DFT results

r2SCAN meta-GGA gives AgLaO2 (space group P63/mmc, No. 194) an electron mass in the lightest direction of 0.63 mₑ, an electron mass in the heaviest direction of 0.99 mₑ, a density-of-states mass of the electrons of 0.82 mₑ, an electrons' distance to the next band at their edge of 0.86 eV, an electrons' least distance to the next band, among the states near their edge of 0.59 eV and a distance from the electrons' edge to the other spin's of 0.00 eV.